According to PBEsol, with HSE06's band energies, rhombohedral NaHoSe2 (sodium holmium selenide) (R-3m) (carriers: electrons) has an electron density-of-states effective mass (HSE06) of 1.23 mₑ.
According to PBEsol, with HSE06's band energies, TlAlO2 (R32) (carriers: electrons) has an electron density-of-states effective mass (HSE06) of 1.74 mₑ and an electron valley factor of 4.9.
According to PBEsol, with HSE06's band energies, rhombohedral KRhTe2 (potassium rhodium telluride) (R-3m) (carriers: electrons) has an electron density-of-states effective mass (HSE06) of 0.96 mₑ.
According to PBEsol, with HSE06's band energies, TlYS2 (R-3m) (carriers: both) has an electron density-of-states effective mass (HSE06) of 2.14 mₑ, a hole mobility along the highest-mobility axis (full matrix elements) of 120 cm2/V·s, an in-plane hole mobility (ab plane of a tetragonal, trigonal or hexagonal crystal) of 70 cm2/V·s, a hole mobility μh along the tetragonal, trigonal or hexagonal c axis of 120 cm2/V·s, a weighted hole mobility μ(m*_DOS/me)^(3/2) of 20 cm2/V·s and a momentum scattering time of holes of 17 fs.